Calculated properties

Compound	Symmetry	System	Method	Remark	Result
InAs (F-43m) with Ga on 3.12% of the In sites (5.6×10²⁰ cm⁻³)	-	periodic array of neutral dopants, at the undoped r2SCAN+rVV10 lattice	DFT (r2SCAN)	not checked against measurements	mean linear lattice strain if the cell were freed -0.222 %; linear lattice strain per dopant density -4.00 Å³; calculated change in the band gap from the dopants' lattice strain alone 0.037 eV
RuCl₄* → RuCl₃* + Cl* on Ru(0001) precovered with 15.7 Zn/nm²	-	1.02 nm² surface supercell	rev-vdW-DF2	-	Ru-Cl distance in the transition state (breaking bond) 3.57 Å; magnitude of the transition state's imaginary frequency (rigid slab) 190 cm-1; net Bader charge on the adsorbate in the transition state -1.73 e; zero-point correction to the forward barrier -0.03 eV
La₂O₃(0001) (hexagonal, hydroxylated, 10.0 OH/nm²)	-	gain peak (mostly the umbrella of CH3 bonded to Si) in the infrared difference spectrum (after less before, reacting groups only, field normal to the surface, 20 cm-1 line width) of the step O-H* + SiMe3(NMe2) → O-SiMe3* + HNMe2, 1.2 nm² supercell	r²SCAN+rVV10	such values missed their lab check in r2SCAN+rVV10; one of several forms of this termination; the product may have lower forms	harmonic wavenumber 1264 cm-1
Mo3Al	Pm-3n	Cu migration by the vacancy mechanism, on Mo's site, paired with a vacancy of Mo	DFT (r2SCAN)	-	Bader charge of Cu (in the lowest state) -0.47 e; magnetic moment of Cu (in the lowest state) 0 μB; relaxation volume (in the lowest state) -5.5 Å³; shortest Cu-Al distance (in the lowest state) 2.60 Å; shortest Cu-Mo distance (in the lowest state) 2.65 Å
a (110) superlattice of rock-salt MgO and ZnO	-	2 and 2 cation planes in turn, stress-free	DFT (PBEsol)	not checked against measurements	energy relative to 0.5 rock-salt MgO + 0.5 wurtzite ZnO 103.1 meV per formula unit
thermal ALD of MoSi2 on Si-terminated hexagonal MoSi2(10-11) from Mo((CH3)3CN)2(N(CH3)2)2, then SiH3CH3	-	doses: 10 Pa for 2 s then 100 Pa for 10 s, with 5 s purges	a mean-field microkinetic model on rev-vdW-DF2 (worse than guessing on published processes)	this model missed its lab check; growth from the precursor alone may be false; the model has no sink for the precursor's carbon, so any that stays limits growth; saturation is unsure, as dense layers rebuild the surface; no growth of MoSi2, with solid C favoured; that may be false, as this functional puts deposition too far uphill	net Mo growth per cycle (200 °C) 0.00 atoms/nm²; net Si growth per cycle (200 °C) 0.00 atoms/nm²; net Mo growth per cycle (300 °C) 0.00 atoms/nm²; net Si growth per cycle (300 °C) 0.00 atoms/nm²
3C-silicon carbide	F-43m	Pᵢ, q = +1	HSE06 (partly with r²SCAN force constants) + T-matrix	not checked against measurements; the defect's scattering is probably a little low; a charged defect's resonance can depend on the cell's size; from a small supercell, whose images affect the defect strongly	lowest resonant phonon-scattering frequency (sharp or broad, from the scattering phase shifts) 5.3 THz
shorted parallel-plate capacitor made of (0001)-oriented WZ Ga₀.₆₇Sc₀.₃₃N and (111)-oriented, silicon-terminated NiSi₂ electrodes	-	8 cation planes thick, ordered alloy with zigzag chains of the rarer cation, fluorite-type NiSi2 strained to fit the film, abrupt single-domain model, at the interface that the polarization points away from	r²SCAN+rVV10	not checked against measurements	areal density of contacts from the film's Sc to the electrode's Si 5.9 per nm²; shortest length of contacts from the film's Sc to the electrode's Si 2.82 Å; mean length of contacts from the film's Sc to the electrode's Si 3.02 Å; areal density of contacts from the film's Sc to the electrode's Ni 1.2 per nm²; shortest length of contacts from the film's Sc to the electrode's Ni 3.30 Å; mean length of contacts from the film's Sc to the electrode's Ni 3.30 Å